Calculated properties

Within DFT (r2SCAN), the Mo_Cu–Ti_Cu defect pair in cubic Cu (copper) [Fm-3m] (cell with 108 lattice sites, actual separation 2.49 Å, nominal site separation 2.53 Å, 4 mutual host neighbours) is found to have a magnetic moment of Mo of 0.00 μB and a magnetic moment of Ti of 0.00 μB.
The Mo solute atom at the (111) surface of cubic Rh (elemental rhodium) [Fm-3m] (Mo substituting for a mid-terrace surface Rh atom on unreconstructed vicinal (332), close-packed B-type steps (triangular microfacet), terrace width 12.3 Å, one Mo per 8.0 Å of step) was studied in DFT (PBEsol), where its magnetic moment of Mo equals 0.0 μB.